First-principles data

Q: What does PBEsol give for HfZrSi2O8 in I-4?
A: The average high-frequency dielectric constant is 4.462, the zero-frequency electronic refractive index (directional average) is 2.112 and the refractive index difference n_e − n_o is -0.015.

Task: estimate the PBEsol result for Cu2B2S2TeSe in C2 (remark: doubtful).
Answer: average high-frequency dielectric constant 10.26 and zero-frequency electronic refractive index (directional average) 3.202